Calculations on an ordered monolayer of the phosphonic acid C6H7O3P (R-PO(OH)2 → RPO3H* + H*, R = phenyl, H* on a surface anion) on adsorbate-free monoclinic ZrO₂(1̄11) surface with rev-vdW-DF2 (remark: not checked against measurements; a small difference, which magnifies errors; at one density or more, protons moved, so the layer isn't quite the equation's product) yield an incremental reaction energy per added molecule (2.25 → 4.51 nm⁻², negative if exothermic) of -2.0 eV.
With LAK on r2SCAN geometries, we obtain for an O atom (neighbours Ga at 1.83 Å (which has 3 O), In at 2.18 Å (5 O), In at 2.19 Å (5 O); 2.8 Å from the defect) at an O vacancy holding one H (charge 0; as H on metal; the missing O was bonded to 1 In and 2 Ga; nearest metals Ga at 1.6 Å, In at 2.1 Å, Ga at 2.4 Å, In at 3.5 Å and Zn at 3.5 Å) in low-density a-InGaZnO₄ model with ρ = 5.53 g·cm⁻³ (remark: not checked against measurements; a learned potential made the glass; this form is never the stable one in HSE06) a ¹⁷O a_iso of -88.0 MHz, a smallest-magnitude ¹⁷O A-tensor principal component of -61.0 MHz, an intermediate-magnitude principal value of the ¹⁷O hyperfine tensor of -62.0 MHz and a largest-magnitude principal value of the ¹⁷O hyperfine tensor of -141 MHz.
With r2SCAN+rVV10, we obtain for the reaction O-H* + SiMe(NMe2)3 → O-SiMe(NMe2)2* + HNMe2 (SiMe(NMe2)3 = tris(dimethylamino)(methyl)silane) on amorphous Al₂O₃ surface with an OH density of 7.2 nm⁻² (1.11 nm² cell) (remark: not checked against measurements; one patch of a glass that a learned potential made; the slab has a lower form) a reaction energy from the separated reactants to the separated products of -1.19 eV.
With ωB97M-V//r2SCAN+rVV10, we obtain for SiH2(NHtBu)2 adsorbed on hydroxylated bixbyite Y2O3(111), with 3.1 bridging OH per nm² (coverage 0.52 per nm², intact) (remark: not checked against measurements) a binding energy to the surface (negative if bound) of -2.21 eV.
With HSE06 on r2SCAN geometries, we obtain for an O atom (bonded to 3 In and 1 Zn at 2.15 to 2.34 Å) in amorphous In-Ga-Zn-O (In:Ga:Zn = 5:1:6) (defect-free, quenched sample 1) (remark: such values missed their lab check; a learned potential made the glass) a C_Q(¹⁷O) of -2.17 MHz.
Calculations on Zr on Si's site next to a vacancy of Si in alpha-quartz SiO2 in P3221 (charge -1, spin 1/2, about C1 symmetry, nucleus: Si with 4 O at 1.59 to 1.71 Å, 2.43 Å from the atom with the most spin) with HSE (remark: the isotropic part lacks core polarization) yield a smallest-magnitude principal value of the ²⁹Si hyperfine tensor of 8.99 MHz, an intermediate-magnitude principal value of the ²⁹Si hyperfine tensor of 10.1 MHz and a ²⁹Si A-tensor eigenvalue of greatest magnitude of 11.2 MHz.
With r2SCAN on r2SCAN+rVV10 geometries, we obtain for the reaction Si-H + H2S → Si-SH + H2 of one molecule with one Si-H bond in amorphous Si₄₄N₆₂H₂₆ (a model of SiN:H at 20 at.% H concentration) (at one 1.48 Å bond picked as typical, with the attacked Si bonded to 1 H and 3 N, and the leaving H to 1 Si) (remark: the same calculation in r2SCAN+rVV10 missed its lab check on reaction energies; the glass is a bond-switching model) an energy change on reaction (starting from the free gas and the empty glass, by-product lost to the gas phase, negative if energetically favoured) of 0.11 eV.
With transition-state theory on r2SCAN+rVV10, we obtain for the reaction H* + H* → H2(g) (recombinative desorption) at neighbouring atoms of two dimers in one row (Ge-H and Ge-H) on otherwise clean Ge(001)-2×1, strained by +1.5% in its plane (2.64 nm² cell) (remark: this method missed its lab check on barriers) a log10 k (k in s⁻¹) at 300 °C of 0.2, a log10 k (k in s⁻¹) at 400 °C of 2.2 and a log10 k (k in s⁻¹) at 500 °C of 3.6.